Calculated properties

Calculations on AgCoSn2 (Pmn2_1, orthorhombic) with MACE-MPA-0 (machine-learned potential) (remark: without LO-TO splitting) yield a highest Γ-point phonon frequency of 210 cm^-1.
With SevenNet-0 (machine-learned potential), we obtain for SnSiO4 (P21) a heat of formation of -2.09 eV/atom.
With GGA-PBE, we obtain for CdPbPt (P4/nmm, tetragonal) a mean density of states in a window of roughly ±0.4 eV centred on EF of 0.466 states/eV per atom.
With GGA-PBEsol, we obtain for HfNiRu2Si4 (Pm, monoclinic) (-0.5% strain applied along the [001] axis) a V/N of 14.1 Å³ per atom.
With GGA-PBEsol, we obtain for BCNd (I4mm, tetragonal) a V/N of 15.4 Å³ per atom.
With LAK, we obtain for SbBNAs (R3m) a calculated electronic band gap of 0.00 eV.
Calculations on N7Ti6Zr (R-3m, rhombohedral) (+1.5% strain applied along the [1-100] axis) with LAK yield a mean density of states in a window of roughly ±0.4 eV centred on EF of 0.424 states/eV per atom, a strain energy of 2.940 meV/atom and a σ_uniaxial (tensile > 0) of 5.966 GPa.
With LDA+U, we obtain for GeMg4O8Sn (P2/m, monoclinic) (with the lattice vectors of Mg4HfSnO8) an electron band mass of 0.28 m₀.